r2SCAN+rVV10 run on otherwise clean Si0.5Ge0.5(001)-2×1, strained to the lattice of Si (−2.0%), reaction SbH* → Sb* + H* (decomposition of an adsorbed fragment; the group's H moves to a surface Ge atom that is bonded to its site) bridging neighbouring atoms of two dimers in one row (Si and Si), 2.36 nm² cell (remark: one random arrangement of the alloy; the reference surface relaxed to a lower form) finished: r(H-Ge), bond formed, in the product geometry = 1.54 angstrom